{"formula": "am-HfO2 with 6.7 F per nm² of surface", "case": "reaction Hf* + F* + CH4(g) → Hf(CH3)* + HF(g) at a top Hf atom (originally bonded to 5 F and 1 O), 1.19 nm² surface cell", "xc": "HSE06-D3(BJ)//r2SCAN+rVV10", "remark": "not checked against measurements; one patch of a glass that a learned potential made; the surface is metastable, as it has a lower form", "reaction energy of the ligand's uptake [eV]": 2.20}